Crystal & Case & Functional & Remark & Shortest bond length Si-O [Å] & Longest bond length Si-O [Å] & Bond length Si-N (to the adsorbate) [Å] \\
\hline
dried amorphous SiO2, with strained, exposed Si and 1.4 free OH per nm² & surface Si atom (bonded to 3 O, and to N of the adsorbate; 1.4 Å below the adsorbate-free surface's top heavy atom) beside reacted SiH(NMe2)3 (split into C4H13N2Si (on O) and C2H6N (on Si)), coverage 0.69 per nm² & r²SCAN+rVV10 & one small patch, and a learned potential made the glass; the surface is metastable, as it has a lower form; other products may be lower & 1.63 & 1.64 & 1.69 \\